DFT results

crystal & symmetry & method & result \\
\hline
Ge2Te3Br4 & P-3m1 & r2SCAN & holes' distance to the next band at their edge 0.66 eV; electrons' least distance to the next band, among the states near their edge 0.03 eV; holes' least distance to the next band, among the states near their edge 0.31 eV; mean electron mass within the layers in r2SCAN 0.27 mₑ \\
CuSnNbS5 & P21/m & r²SCAN+rVV10 & holes' distance to the next band at their edge 0.14 eV; electrons' least distance to the next band, among the states near their edge 0.06 eV; holes' least distance to the next band, among the states near their edge 0.01 eV; hole mass in the lightest direction within the layers 0.56 mₑ; ratio of the heaviest to the lightest hole mass within the layers 8.6 \\
VK$_{3}$O$_{4}$ & Pmn2$_{1}$, orthorhombic & r2SCAN & holes' distance to the next band at their edge 0.04 eV; electrons' least distance to the next band, among the states near their edge 0.03 eV; holes' least distance to the next band, among the states near their edge 0.00 eV \\
ScMg$_{3}$O$_{3}$N & P4/nmm, tetragonal & a calculation of effective masses (r²SCAN on HSE06's structure, without spin-orbit coupling) & holes' distance to the next band at their edge 0.00 eV; electrons' least distance to the next band, among the states near their edge 1.09 eV; holes' least distance to the next band, among the states near their edge 0.00 eV; mean mass of the heavier carrier in r2SCAN 0.44 mₑ \\
V$_{2}$O$_{5}$ & P4/nmm, tetragonal & r²SCAN+rVV10 & holes' distance to the next band at their edge 1.24 eV; electrons' least distance to the next band, among the states near their edge 0.91 eV; holes' least distance to the next band, among the states near their edge 0.86 eV; mean electron mass within the layers 1.04 mₑ \\
Ba2ZrS4 & I4/mmm & r2SCAN & holes' distance to the next band at their edge 0.20 eV; electrons' least distance to the next band, among the states near their edge 0.91 eV; holes' least distance to the next band, among the states near their edge 0.13 eV; mean mass of the heavier carrier 1.03 mₑ \\
Li2SrTa2O7 & I4/mmm & r2SCAN & holes' distance to the next band at their edge 0.14 eV; electrons' least distance to the next band, among the states near their edge 0.10 eV; holes' least distance to the next band, among the states near their edge 0.00 eV \\
SrGeI$_{4}$ & P2$_{1}$/m, monoclinic & r²SCAN+rVV10 & holes' distance to the next band at their edge 0.19 eV; electrons' least distance to the next band, among the states near their edge 0.19 eV; holes' least distance to the next band, among the states near their edge 0.01 eV; electron mass in the lightest direction within the layers 0.24 mₑ; ratio of the heaviest to the lightest electron mass within the layers 212.5 \\
GaBO$_{2}$Te & C2, monoclinic & r2SCAN & holes' distance to the next band at their edge 0.08 eV; electrons' least distance to the next band, among the states near their edge 0.24 eV; holes' least distance to the next band, among the states near their edge 0.01 eV; distance from the electrons' edge to the other spin's 0.00 eV; distance from the holes' edge to the other spin's 0.00 eV \\
HfBa$_{2}$S$_{4}$ & I4/mmm, tetragonal & r2SCAN & holes' distance to the next band at their edge 0.16 eV; least vertical distance from the electrons' band to the next, near its edge 0.92 eV; holes' least distance to the next band, among the states near their edge 0.09 eV \\
Mn$_{2}$RbPSe & I4mm, tetragonal & r²SCAN+rVV10 & holes' distance to the next band at their edge 0.79 eV; electrons' least distance to the next band, among the states near their edge 0.11 eV; holes' least distance to the next band, among the states near their edge 0.35 eV \\
Si7AsH7 & Pm & r²SCAN+rVV10 & holes' distance to the next band at their edge 0.45 eV; electrons' least distance to the next band, among the states near their edge 0.98 eV; holes' least distance to the next band, among the states near their edge 0.21 eV; distance from the electrons' edge to the other spin's 0.00 eV; distance from the holes' edge to the other spin's 0.00 eV \\
SnRb$_{2}$O$_{3}$ & Cmc2$_{1}$, orthorhombic & r2SCAN & holes' distance to the next band at their edge 0.21 eV; electrons' least distance to the next band, among the states near their edge 2.79 eV; holes' least distance to the next band, among the states near their edge 0.08 eV \\
TlFeS2 & I-4m2 & r²SCAN+rVV10 & holes' distance to the next band at their edge 0.36 eV; electrons' least distance to the next band, among the states near their edge 0.13 eV; holes' least distance to the next band, among the states near their edge 0.25 eV \\
MoHf$_{2}$Li$_{10}$N$_{8}$ & P2$_{1}$, monoclinic & r2SCAN & holes' distance to the next band at their edge 0.02 eV; electrons' least distance to the next band, among the states near their edge 0.04 eV; holes' least distance to the next band, among the states near their edge 0.00 eV; distance from the electrons' edge to the other spin's 0.00 eV; distance from the holes' edge to the other spin's 0.00 eV \\
YSnSbO6 & P321 & a calculation of effective masses (r²SCAN on HSE06's structure, without spin-orbit coupling) & holes' distance to the next band at their edge 0.09 eV; electrons' least distance to the next band, among the states near their edge 1.66 eV \\
Ta$_{3}$Ca$_{2}$LiO$_{10}$ & I$\bar{4}$m2, tetragonal & a calculation of effective masses (r²SCAN on HSE06's structure, without spin-orbit coupling) & holes' distance to the next band at their edge 0.03 eV; electrons' least distance to the next band, among the states near their edge 0.18 eV; holes' least distance to the next band, among the states near their edge 0.00 eV \\
AuRbCl$_{3}$ & C2/m, monoclinic & r2SCAN & holes' distance to the next band at their edge 0.72 eV; electrons' least distance to the next band, among the states near their edge 3.41 eV; holes' least distance to the next band, among the states near their edge 0.58 eV; greater of the two carriers' density-of-states masses in r2SCAN 1.39 mₑ \\
Cr$_{3}$Rb$_{2}$Se$_{4}$ & Cm, monoclinic & r²SCAN+rVV10 & holes' distance to the next band at their edge 0.56 eV; electrons' least distance to the next band, among the states near their edge 0.68 eV; holes' least distance to the next band, among the states near their edge 0.39 eV \\
Mn$_{2}$K$_{2}$SbP & P4mm, tetragonal & r2SCAN & holes' distance to the next band at their edge 0.00 eV; electrons' least distance to the next band, among the states near their edge 0.07 eV; holes' least distance to the next band, among the states near their edge 0.00 eV \\
YSc2Se3Cl3 & Pmmn & r²SCAN+rVV10 & holes' distance to the next band at their edge 0.44 eV; electrons' least distance to the next band, among the states near their edge 0.00 eV; holes' least distance to the next band, among the states near their edge 0.22 eV; distance from the electrons' edge to the other spin's 0.00 eV; distance from the holes' edge to the other spin's 0.00 eV; mean hole mass within the layers 0.43 mₑ \\
Sc$_{2}$Ba$_{3}$O$_{5}$Te & P4/mmm, tetragonal & r2SCAN & holes' distance to the next band at their edge 0.00 eV \\
inverse spinel SnMg$_{2}$O$_{4}$ & Imma, orthorhombic & r2SCAN & holes' distance to the next band at their edge 0.04 eV; electrons' least distance to the next band, among the states near their edge 2.38 eV; holes' least distance to the next band, among the states near their edge 0.00 eV \\
SrMnAsF & P4/nmm & r2SCAN & holes' distance to the next band at their edge 0.00 eV; electrons' least distance to the next band, among the states near their edge 0.00 eV; holes' least distance to the next band, among the states near their edge 0.00 eV \\